Calculated properties

formula & theory & result \\
\hline
O adsorbed on monolayer V on W(110) & the mean of r²SCAN and BEEF-vdW & O adsorption energy at 1/4 ML coverage -5.40 eV; differential O adsorption energy from 1/4 to 1/2 ML -4.91 eV; differential adsorption energy of oxygen on going from 1/2 to 1 monolayer -3.99 eV; work function change at 1/4 ML -0.10 eV; perpendicular O vibrational frequency at 1/4 ML 480 cm⁻¹; energy cost of switching the first and second atomic layers with O on the surface 0.57 eV atom⁻¹ \\
substitutional tin dopant at the a-Ti$_{0.50}$(Si,Ge)0.50-on-Si$_{0.5}$Ge$_{0.5}$ contact (wide sample 1, atomic layer 4, Si site 1, neighbouring atoms: 2 Ge and 2 Si) & PET-MAD (a learned potential, unrelaxed) & bulk-to-site segregation energy -0.0508 eV \\
Σ = 13 (320) molybdenum grain boundary with S inserted into interstice 1 & PET-MAD (a learned potential) & ΔE$_{seg}$ per defect -2.08 eV; excess volume 0.418 Å \\
O2 on a monolayer of Rh on Ir(111) at -3% strain, with oxygen at 3/8 ML, beside the pair & PET-MAD (a learned potential) & activation energy for O$_2$ dissociation 0.00 eV; O$_2$ dissociative chemisorption energy -3.55 eV \\
the insertion of Ge(OH)2 into H3Sn-NH2 & CCSD(T) (PySCF, jul-cc-pV(D+d)Z) & E(separated reactants) − E(complex) 72.19 kJ/mol; energy of the insertion transition state relative to the free reactants 29.86 kJ/mol; Δ$_r$E -73.61 kJ/mol \\
Ga for Si in plane 3 (site 1, with 1 Ge and 3 Si as neighbours) at a contact of amorphous Ti0.50(Si,Ge)0.50 on Si0.5Ge0.5, sample 13 & PET-MAD (a learned potential, unrelaxed) & bulk-to-site segregation energy 0.29 eV \\
2-fold supercell of the tungsten Σ3(112) grain boundary containing interstitial boron at position 1 & PET-MAD (a learned potential) & ΔE$_{seg}$ per defect -1.47 eV; grain boundary formation energy -0.217 J m⁻²; excess volume 0.339 Å \\
chemisorbed oxygen on Mo(110) with +9% lattice strain & r²SCAN (our DFT code) & O adsorption energy at 1/4 ML coverage -4.17 eV; differential O adsorption energy from 1/4 to 1/2 ML -4.06 eV; differential adsorption energy of oxygen on going from 1/2 to 1 monolayer -3.58 eV; perpendicular O vibrational frequency at 1/4 ML 459 cm⁻¹ \\